Simulation summary

r²SCAN gives tetragonal Sc3MnPt4 (P4/mmm, no. 123) an electronic density of states at the Fermi level N(E_F) of 0.50 per eV per atom.

r²SCAN predicts that monoclinic CoPtGe2 (P2_1/m, no. 11) has an electronic density of states at the Fermi level N(E_F) of 0.19 per eV per atom.

r²SCAN gives rhombohedral La4Ce3AcN8 (R-3m, no. 166) an electronic density of states at the Fermi level N(E_F) of 0.58 per eV per atom.

r2SCAN+rVV10 gives hexagonal IrIn6Sb2 (P-62m, no. 189) an electronic density of states at the Fermi level N(E_F) of 0.34 per eV per atom.

r²SCAN gives VMo (Cmmm) an electronic density of states at the Fermi level N(E_F) of 0.82 per eV per atom.

r²SCAN gives orthorhombic Sc5Co2In4 (Pbam, no. 55) an electronic density of states at the Fermi level N(E_F) of 0.48 per eV per atom.

r²SCAN predicts that monoclinic Ca2AgSi2 (C2/m, no. 12) has an electronic density of states at the Fermi level N(E_F) of 0.31 per eV per atom.

r²SCAN predicts that tetragonal Sc4Ir3Pt (P4/mmm, no. 123) has an electronic density of states at the Fermi level N(E_F) of 0.31 per eV per atom.

r²SCAN predicts that monoclinic ZrIrZn11 (C2/m, no. 12) has an electronic density of states at the Fermi level N(E_F) of 0.29 per eV per atom.

r²SCAN predicts that cubic La4AgIn12 (Im-3m, no. 229) has an electronic density of states at the Fermi level N(E_F) of 0.44 per eV per atom.

r²SCAN predicts that orthorhombic SrInSn3 (Pnma, no. 62) has an electronic density of states at the Fermi level N(E_F) of 0.50 per eV per atom.

r²SCAN predicts that Pd2CuIn (Pmmn) has an electronic density of states at the Fermi level N(E_F) of 0.29 per eV per atom.

r²SCAN predicts that FeNiRh6 (P4/mmm) has an electronic density of states at the Fermi level N(E_F) of 1.00 per eV per atom.

r²SCAN predicts that tetragonal Yb2Fe3Si5 (P4/mnc, no. 128) has an electronic density of states at the Fermi level N(E_F) of 0.57 per eV per atom.

r2SCAN+rVV10 predicts that Y3TiBi5 (P63/mcm) has an electronic density of states at the Fermi level N(E_F) of 0.35 per eV per atom.

r²SCAN gives monoclinic Au3InGaSb (P2_1/m, no. 11) an electronic density of states at the Fermi level N(E_F) of 0.37 per eV per atom.

r²SCAN gives Y12Ni5Ga (Immm) an electronic density of states at the Fermi level N(E_F) of 0.92 per eV per atom.

r²SCAN predicts that tetragonal LaNiRhGaSn (P4/nmm, no. 129) has an electronic density of states at the Fermi level N(E_F) of 0.82 per eV per atom.

r²SCAN predicts that orthorhombic TiV2Au (Ama2, no. 40) has an electronic density of states at the Fermi level N(E_F) of 0.84 per eV per atom.

r²SCAN predicts that Sc2HfCo2 (C2/c) has an electronic density of states at the Fermi level N(E_F) of 0.74 per eV per atom.

r²SCAN predicts that Ni12Sn3As (P4/mmm) has an electronic density of states at the Fermi level N(E_F) of 0.35 per eV per atom.

r²SCAN predicts that cubic Ir2CuGa (Fm-3m, no. 225) has an electronic density of states at the Fermi level N(E_F) of 0.90 per eV per atom.

r²SCAN gives Mg2NbPt3Bi3 (Cc) an electronic density of states at the Fermi level N(E_F) of 0.060 per eV per atom.

r²SCAN gives orthorhombic Y4CSe3 (Cmmm, no. 65) an electronic density of states at the Fermi level N(E_F) of 0.29 per eV per atom.